At the r2SCAN-D4//ωB97X-D3(BJ) level, the gas-phase ion-pair formation e⁻ + CoCl2(py) → CoCl2⁻ + pyridine⁺ + e⁻ (py: pyridine) (remark: not checked against measurements) shows a 0 K thermochemical limit for the reaction of 7.62 eV.